Calculated properties

Br1 Cl1 H2 O2 Pb1 Sr1 [Cm, monoclinic] was studied in HSE06, where its average bond length from Br to its 2 closest atoms equals 2.821 Å and its average bond length from Cl to its 2 closest atoms equals 2.757 Å.
Within HSE06, Br1 Mg1 S2 Sb1 [C2/m, monoclinic] is found to have an average bond length from Br to its 2 closest atoms of 2.627 Å.
Br2 I1 La1 [Cmc2<sub>1</sub>, orthorhombic] was studied in r2SCAN+D3(BJ), where its average bond length from Br to its 2 closest atoms equals 3.027 Å.
Cs2Pb2BrCl5 [Cm] was studied in HSE06, where its average bond length from Br to its 2 closest atoms equals 3.052 Å and its average bond length from Cl to its 2 closest atoms equals 2.922 Å.
CsZnSbBrCl5 [P1] was studied in r2SCAN, where its average bond length from Br to its 2 closest atoms equals 2.781 Å.
Br3 Ca1 Cl3 Sb1 Tl1 [P1, triclinic] was studied in r2SCAN, where its average bond length from Br to its 2 closest atoms equals 2.863 Å.
Br5 Cl1 Ge1 Rb1 Sc1 [P1, triclinic] was studied in r2SCAN, where its average bond length from Br to its 2 closest atoms equals 2.728 Å.
Within HSE06, Br5 Cd1 Cl1 Ir1 Rb1 [P1, triclinic] is found to have an average bond length from Br to its 2 closest atoms of 2.635 Å.